{"compound": "Si(100)-(2×1), with one OH and one H on each dimer, and every OH on the same side of the row", "system": "band of the bend of OH bonded to Si (2 modes per cell) at the reacting site before the step O-H* + MoO2Cl2 → O-MoO2Cl* + HCl, 1.2 nm² cell", "method": "rev-vdW-DF2", "remark": "not checked against measurements", "infrared intensity I_⊥ (per cell, field perpendicular to the surface plane) [km/mol]": 37}
{"compound": "Q³ α-cristobalite SiO₂(101) surface (4.9 SiOH nm⁻²)", "system": "band of the rock of CH3 bonded to C (the highest in wavenumber of 3 such; one mode per cell) at the reacting site after the step O-HfCl3* + iPrOH → O-HfCl2(OiPr)* + HCl (earlier: HfCl4 binds at O-H and loses Cl as HCl), supercell cross-section 1.6 nm²", "method": "rev-vdW-DF2", "remark": "not checked against measurements; the product may have lower forms", "infrared intensity I_⊥ (per cell, field perpendicular to the surface plane) [km/mol]": 0.0}
{"compound": "amorphous InGaZnO₄ with 6.9 OH/nm²", "system": "band of the Si-H stretch of SiH3 bonded to O (the highest in wavenumber of 3 such; one mode per cell) at the reacting site before the step O-H* + O-SiH3* → (O)2SiH2* + H2 (earlier: SiH3(NiPr2) binds at O-H and loses NiPr2 as HNiPr2), supercell cross-section 1.2 nm²", "method": "PBEsol", "remark": "not checked against measurements; one small patch, and a learned potential made the glass; rough, from few k-points", "in-plane infrared intensity I_x + I_y per cell [km/mol]": 38}
{"compound": "hydroxylated monoclinic HfO₂(001) (bridging OH density 7.6 nm⁻²)", "system": "band of the antisymmetric Hf-O stretch of OH bonded to two Hf (3 modes per cell) at the reacting site after the step O-H* + HfCl4 → O-HfCl3* + HCl, supercell cross-section 1.1 nm²", "method": "PBEsol", "remark": "not checked against measurements; the product may have lower forms; less sure, as it couples to atoms that were held", "infrared intensity I_⊥ (per cell, field perpendicular to the surface plane) [km/mol]": 7.2}
{"compound": "Ir(111) covered by a quarter monolayer of fcc-hollow O in a (2×2) structure", "system": "band of the bend of CH bonded to two C and Ru (mixed with the C-C stretch of CH bonded to two C and Ru; the highest in wavenumber of 7 such; 3 modes per cell) at the reacting site after the step RuCp2 → C10H9Ru* + H* (RuCp2 dissociates at a C-H bond of a ring), supercell cross-section 1.0 nm²", "method": "r²SCAN+rVV10", "remark": "not checked against measurements; the product may have lower forms", "infrared intensity I_⊥ (per cell, field perpendicular to the surface plane) [km/mol]": 2.5}
{"compound": "bare anatase TiO2(101)", "system": "band of the Ti-O stretch of O bonded to Hf and two Ti (mixed with the symmetric Hf-O stretch of O bonded to Hf and two Ti; one mode per cell) at the reacting site after the step HfCl4 → HfCl3* + Cl*, 1.2 nm² cell", "method": "PBEsol", "remark": "not checked against measurements; the product may have lower forms; rough, from few k-points", "in-plane infrared intensity I_x + I_y per cell [km/mol]": 64}
{"compound": "NH₂/H-terminated AlN(101̄0) (one NH₂ on each surface Al, one H on each surface N)", "system": "band of the Al-N stretch of NH2 bonded to Al and Mo (mixed with the wag of NH2 bonded to Al; 2 modes per cell) at the reacting site after the step N-H* + MoO2Cl2 → N-MoO2Cl* + HCl, supercell cross-section 0.9 nm²", "method": "r²SCAN+rVV10", "remark": "not checked against measurements; the product may have lower forms; less sure, as it couples to atoms that were held", "infrared intensity I_⊥ (per cell, field perpendicular to the surface plane) [km/mol]": 15}
{"compound": "β-Si3N4(0001) with 6.0 NH2 and 6.0 NH per nm²", "system": "band of the rock of NH2 bonded to Si (2 modes per cell) at the reacting site before the step N-HfCl(NH2)2* + NH3 → N-Hf(NH2)3* + HCl (earlier: HfCl4 binds at N-H and loses Cl as HCl, then NH3 replaces the grafted group's Cl with NH2, releasing HCl (twice)), 1.5 nm² cell", "method": "rev-vdW-DF2", "remark": "not checked against measurements", "infrared intensity I_⊥ (per cell, field perpendicular to the surface plane) [km/mol]": 3.4}
{"compound": "bare (111)-oriented Rh", "system": "band of the rock of CH3 bonded to N (the 2nd highest in wavenumber of 3 such; one mode per cell) at the reacting site after the step SiMe3(NMe2) → SiMe3* + NMe2*, supercell cross-section 1.0 nm²", "method": "rev-vdW-DF2", "remark": "not checked against measurements; the product may have lower forms", "infrared intensity I_⊥ (per cell, field perpendicular to the surface plane) [km/mol]": 0.0}
{"compound": "otherwise H-terminated Ge(001)-2×1", "system": "band of the rock of GeH3 bonded to Ge (4 modes per cell) at the reacting site after the step Ge2H6(g) → GeH3* + GeH3* (at the two atoms of one dimer (bare Ge and bare Ge)), supercell cross-section 2.6 nm²", "method": "PBEsol", "remark": "not checked against measurements; the product may have lower forms", "infrared intensity I_⊥ (per cell, field perpendicular to the surface plane) [km/mol]": 0.4}
{"compound": "bare (0001)-oriented Ru", "system": "band of the rock of CH3 bonded to In (the higher in wavenumber of 2 such; one mode per cell) at the reacting site after the step InMe3 → InMe2* + Me*, supercell cross-section 1.0 nm²", "method": "PBEsol", "remark": "not checked against measurements; the product may have lower forms", "infrared intensity I_⊥ (per cell, field perpendicular to the surface plane) [km/mol]": 22}
{"compound": "hydroxylated α-Al₂O₃(0001) surface with 15.3 bridging OH groups per nm²", "system": "band of the skeletal bend at CH bonded to two C and Ru (mixed with the antisymmetric Ru-C stretch of CH bonded to two C and Ru; one mode per cell) at the reacting site after the step O-H* + Ru(EtCp)2 → O-Ru(EtCp)* + EtCpH, supercell cross-section 1.4 nm²", "method": "PBEsol", "remark": "not checked against measurements; the product may have lower forms", "infrared intensity I_⊥ (per cell, field perpendicular to the surface plane) [km/mol]": 2.9}
{"compound": "bare (110)-oriented Mo", "system": "band of the bend of SiH bonded to three Mo (the higher in wavenumber of 2 such; one mode per cell) at the reacting site after the step SiH3(NiPr2) → SiH3* + NiPr2*, supercell cross-section 1.1 nm²", "method": "PBEsol", "remark": "not checked against measurements; the product may have lower forms", "infrared intensity I_⊥ (per cell, field perpendicular to the surface plane) [km/mol]": 0.0}
{"compound": "zincblende ZnS(110) surface with one H₂S adsorbed per surface Zn atom and 1/3 of the molecules dissociated to SH + H", "system": "band of the less bonded S-H stretch of hydrogen-bonded SH2 bonded to Zn (the lower in wavenumber of 2 such; one mode per cell) at the reacting site after the step S-H* + SiMe3(NMe2) → S-SiMe3* + HNMe2, supercell cross-section 1.2 nm²", "method": "PBEsol", "remark": "not checked against measurements; the product may have lower forms", "infrared intensity I_⊥ (per cell, field perpendicular to the surface plane) [km/mol]": 20}